First-principles data

[PET-OMat-S (machine-learned potential)] Ti8Mn2Co5Rh [I4/mmm]: polycrystalline shear wave velocity = 3.013 km s⁻¹, Debye temperature from elastic constants = 423.4 K
[PET-OMat-S (machine-learned potential)] PbSnNb₆ [Pm3̄, no. 200]: polycrystalline shear wave velocity = 1.296 km s⁻¹, Debye temperature from elastic constants = 164.1 K
[PET-OMat-S (machine-learned potential)] Co₄CrMn₃Ge₄ [C2/m, no. 12]: polycrystalline shear wave velocity = 2.699 km s⁻¹, Debye temperature from elastic constants = 389.6 K
[optB88-vdW] Sn₄Au₃AgSb₄ [P4̄3m, no. 215]: polycrystalline shear wave velocity = 0.971 km s⁻¹, Debye temperature from elastic constants = 109.2 K
[PET-OMAD-S (machine-learned potential)] Pd₂Ti₄Si₃Ge [Amm2, no. 38]: polycrystalline shear wave velocity = 3.687 km s⁻¹, Debye temperature from elastic constants = 497.8 K
[PET-OMat-S (machine-learned potential)] Y₃La₃P₂As₄ [C2, no. 5]: polycrystalline shear wave velocity = 2.784 km s⁻¹, Debye temperature from elastic constants = 308.5 K
[PET-MAD-S 1.6 (machine-learned potential)] ZrHf₇Si₂C₄ [Cm, no. 8]: polycrystalline shear wave velocity = 3.186 km s⁻¹, Debye temperature from elastic constants = 422.3 K
[DFT-PBEsol] Sn₃Ca₁₂SiO₄ [Im3̄m, no. 229]: polycrystalline shear wave velocity = 3.721 km s⁻¹, Debye temperature from elastic constants = 439.3 K
[DFT-r2SCAN] TaNb3Co2Si4 [C2]: polycrystalline shear wave velocity = 4.147 km s⁻¹, Debye temperature from elastic constants = 568.6 K
[PET-MAD-S 1.6 (machine-learned potential)] MoW3Sb6 [Cm]: polycrystalline shear wave velocity = 2.334 km s⁻¹, Debye temperature from elastic constants = 278.1 K
[DFT-r2SCAN] Ga₃BP₄ [Pmm2, no. 25]: polycrystalline shear wave velocity = 4.200 km s⁻¹, Debye temperature from elastic constants = 529.1 K
[PET-OMat-S (machine-learned potential)] Pb₅SnSeTe₂S₃ [Pm, no. 6]: polycrystalline shear wave velocity = 1.484 km s⁻¹, Debye temperature from elastic constants = 155.6 K